First-principles data

- In4 S5 Se1 (space group C2), neutral sulfur-on-selenium antisite defect, periodic cell with 40 atoms: HSE06 theoretical largest Eg near the Fermi energy 1.198 eV, theoretical highest occupied to lowest unoccupied eigenvalue gap 1.198 eV
- Ge2 Se1 Sn1 Te2 (space group Cm), gallium at the germanium position (site 1 of 2), 1 out of 8: r2SCAN theoretical largest Eg near the Fermi energy 0.359 eV, theoretical highest occupied to lowest unoccupied eigenvalue gap 0.000 eV